MgZnO2 [R-3m, no. 166], (11-20) face, d_slab = 9.0 Å; GGA-PBE (remark: doubtful: it includes the strain energy of another functional's geometry); surface formation energy: 1.98 J m-2
ZrCuSiAs [P4/nmm, no. 129], (100) face, d_slab = 5.5 Å; PET-MAD-S 1.6 (machine-learned potential); surface formation energy: 1.84 J m-2
orthorhombic PtSi, (001) face, d_slab = 14.8 Å; MACE-MPA-0 (machine-learned potential); surface formation energy: 1.39 J m-2
AgIn [C2/m, no. 12], (100) face, d_slab = 9.6 Å; r²SCAN (remark: doubtful: the cells may differ in a second way, such as a distortion that only some of them made, so their differences needn't come from the stated change); surface formation energy: 0.60 J m-2
YAlN2 [P3m1], (11-20) surface, 6.9 Å film; r²SCAN (remark: doubtful: it includes the strain energy of another functional's geometry); surface formation energy: 0.83 J m-2
InGaPAs [Pmn2_1, no. 31], (100) face, d_slab = 4.1 Å; GGA-PBE; surface formation energy: 0.44 J m-2
AgCuAl2 [Pmmm, no. 47], (110) face, d_slab = 4.1 Å; LDA (remark: doubtful: it includes the strain energy of another functional's geometry); surface formation energy: 1.38 J m-2
MnFeAl2 [P4/mmm, no. 123], (110) face, d_slab = 4.0 Å; GGA-PBEsol; surface formation energy: 2.06 J m-2